DFT results

Q: What does scalar-relativistic r²SCAN give for an isolated pair of neutral Sc and Rb atoms (lowest electronic state found, the interaction energy over the bare nuclei's repulsion) (remark: not checked against measurements)?
A: The screening function (2 Å apart) is 0.000671, the screening function (2.2 Å apart) is 0.000357, the screening function (2.4 Å apart) is 0.000177, the screening function (2.6 Å apart) is 6.14e-05, the screening function (2.8 Å apart) is -1.77e-05 and the screening function (3 Å apart) is -7.04e-05.

Q: What does scalar-relativistic r²SCAN give for the F–Sc pair (neutral atoms, isolated) (lowest-energy state found, ratio of the interatomic potential to the unscreened nuclear repulsion) (remark: not checked against measurements)?
A: The screening function (0.9 Å apart) is 0.0157, the screening function (1 Å apart) is 0.0104, the screening function (1.1 Å apart) is 0.00630, the screening function (1.2 Å apart) is 0.00311, the screening function (1.3 Å apart) is 0.000660 and the screening function (1.4 Å apart) is -0.00115.

Task: estimate the scalar-relativistic r²SCAN result for the Be–Tl pair (neutral atoms, isolated) (lowest-energy state found, ratio of the interatomic potential to the unscreened nuclear repulsion) (remark: not checked against measurements).
Answer: screening function (0.45 Å apart) 0.0714, screening function (0.5 Å apart) 0.0589 and screening function (0.6 Å apart) 0.0415

Q: What does scalar-relativistic r²SCAN give for an isolated pair of neutral Se and Te atoms (lowest electronic state found, the interaction energy over the bare nuclei's repulsion) (remark: not checked against measurements)?
A: The screening function (2.2 Å apart) is -0.000276.